At the RPBE level, Ru solute at the fcc Ir Σ5 (001) twist boundary (1.35 solute atoms per nm²) (remark: the same calculation in r2SCAN missed its lab check) shows a segregation energy at the most favorable segregation site, referenced to the lowest-energy bulk Ir site (negative means segregation is favorable) of -0.04 eV.